formula; space group; case; method; theoretical minimum vertical band gap [eV]
tetragonal SiWO5; I4mm; 10 GPa; HSE06@PBE; 3.752